{"formula": "post-reaction complex of the ligand exchange HfI4 + Al(C2H5)3 → Hf(C2H5)I3 + Al(C2H5)2I in the gas phase", "case": "spin-zero state", "xc": "ωB97X-D3(BJ)", "r_Hf–I (bond cleaved in the reaction) [Å]": 2.89, "Mayer bond order (MBO) of the Hf–I bond cleaved during the reaction": 0.69, "r_Al–C (bond cleaved in the reaction) [Å]": 5.25, "Mayer bond order (MBO) of the Al–C bond cleaved during the reaction": 0.00, "Hf–C separation for the bond created by the reaction [Å]": 2.17, "Mayer bond order (MBO) of the Hf–C bond created during the reaction": 1.04}